Holes in ScGaF6 (space group Fm-3m) was studied in HSE06 + spin-orbit coupling, where its Seebeck coefficient at 900 K (doping 1e+18 per cm³) equals 894 μV/K, its Seebeck coefficient at 900 K (doping 1e+19 per cm³) equals 696 μV/K, its Seebeck coefficient at 900 K (doping 1e+20 per cm³) equals 498 μV/K and its Seebeck coefficient at 900 K (doping 1e+21 per cm³) equals 299 μV/K.

Electrons in the conduction band of tetragonal AgBiOS (space group #129) was studied in HSE06 + spin-orbit coupling, where its Seebeck coefficient at 900 K (doping 1e+18 per cm³) equals -494 μV/K, its Seebeck coefficient at 900 K (doping 1e+19 per cm³) equals -305 μV/K and its Seebeck coefficient at 900 K (doping 1e+20 per cm³) equals -144 μV/K.

Within HSE06 + spin-orbit coupling, hole carriers in rhombohedral CaBi2PdO6 (space group #146) is found to have a Seebeck coefficient at 900 K (doping 1e+18 per cm³) of 789 μV/K, a Seebeck coefficient at 900 K (doping 1e+19 per cm³) of 590 μV/K, a Seebeck coefficient at 900 K (doping 1e+20 per cm³) of 393 μV/K and a Seebeck coefficient at 900 K (doping 1e+21 per cm³) of 205 μV/K.

Within HSE06 + spin-orbit coupling, electrons in SrAl2Si2 (space group P-3m1) is found to have a Seebeck coefficient at 900 K (doping 1e+18 per cm³) of -67 μV/K, a Seebeck coefficient at 900 K (doping 1e+19 per cm³) of -71 μV/K, a Seebeck coefficient at 900 K (doping 1e+20 per cm³) of -104 μV/K and a Seebeck coefficient at 900 K (doping 1e+21 per cm³) of -76 μV/K.

Electrons in the conduction band of hexagonal SnNb3S6 (space group #193) was studied in HSE06 + spin-orbit coupling, where its Seebeck coefficient at 900 K (doping 1e+18 per cm³) equals 32 μV/K, its Seebeck coefficient at 900 K (doping 1e+19 per cm³) equals 32 μV/K, its Seebeck coefficient at 900 K (doping 1e+20 per cm³) equals 32 μV/K and its Seebeck coefficient at 900 K (doping 1e+21 per cm³) equals 41 μV/K.

Within HSE06 + spin-orbit coupling, hole carriers in cubic antiperovskite K3AuO is found to have a Seebeck coefficient at 900 K (doping 1e+18 per cm³) of 819 μV/K, a Seebeck coefficient at 900 K (doping 1e+19 per cm³) of 681 μV/K, a Seebeck coefficient at 900 K (doping 1e+20 per cm³) of 484 μV/K and a Seebeck coefficient at 900 K (doping 1e+21 per cm³) of 284 μV/K.

Within r²SCAN + spin-orbit coupling, hole carriers in monoclinic Al(OH)2Br·2H2O (space group #15) (remark: The holes are so heavy that they may hop rather than move in bands, which the calculation assumes) is found to have a Seebeck coefficient at 900 K (doping 1e+18 per cm³) of 865 μV/K, a Seebeck coefficient at 900 K (doping 1e+19 per cm³) of 666 μV/K, a Seebeck coefficient at 900 K (doping 1e+20 per cm³) of 468 μV/K and a Seebeck coefficient at 900 K (doping 1e+21 per cm³) of 270 μV/K.

Electrons in the conduction band of monoclinic HgGeSe (space group #12) was studied in r²SCAN + spin-orbit coupling (remark: The undoped crystal's own electrons and holes change the coefficient by 10 μV/K or more up to 10²¹ per cm³ at 300 K, up to 10²¹ at 600 K and up to 10²¹ at 900 K, and the second set's often at heavier doping and lower temperature too. Those values hang on the overlap, and on giving electrons and holes the same relaxation time. r2SCAN can close a real gap. HSE06 gives these bands no gap), where its Seebeck coefficient at 900 K (doping 1e+18 per cm³) equals -40 μV/K, its Seebeck coefficient at 900 K (doping 1e+19 per cm³) equals -40 μV/K, its Seebeck coefficient at 900 K (doping 1e+20 per cm³) equals -44 μV/K and its Seebeck coefficient at 900 K (doping 1e+21 per cm³) equals -54 μV/K.

Within HSE06 + spin-orbit coupling, electrons in the conduction band of rhombohedral CdZnSe2 (space group #160) is found to have a Seebeck coefficient at 900 K (doping 1e+18 per cm³) of -375 μV/K, a Seebeck coefficient at 900 K (doping 1e+19 per cm³) of -189 μV/K and a Seebeck coefficient at 900 K (doping 1e+20 per cm³) of -64 μV/K.

Within HSE06 + spin-orbit coupling, electrons in the conduction band of cubic Si3As4 (space group #215) is found to have a Seebeck coefficient at 900 K (doping 1e+18 per cm³) of -374 μV/K, a Seebeck coefficient at 900 K (doping 1e+19 per cm³) of -404 μV/K, a Seebeck coefficient at 900 K (doping 1e+20 per cm³) of -219 μV/K and a Seebeck coefficient at 900 K (doping 1e+21 per cm³) of -83 μV/K.

Electrons in the conduction band of monoclinic Ca2Ga2GeO7 (space group #4) was studied in r²SCAN + spin-orbit coupling, where its Seebeck coefficient at 900 K (doping 1e+18 per cm³) equals -522 μV/K, its Seebeck coefficient at 900 K (doping 1e+19 per cm³) equals -326 μV/K and its Seebeck coefficient at 900 K (doping 1e+20 per cm³) equals -147 μV/K.

Electrons in the conduction band of orthorhombic Ba2SrO3 (space group #70) was studied in r²SCAN + spin-orbit coupling, where its Seebeck coefficient at 900 K (doping 1e+18 per cm³) equals -657 μV/K, its Seebeck coefficient at 900 K (doping 1e+19 per cm³) equals -458 μV/K, its Seebeck coefficient at 900 K (doping 1e+20 per cm³) equals -263 μV/K and its Seebeck coefficient at 900 K (doping 1e+21 per cm³) equals -91 μV/K.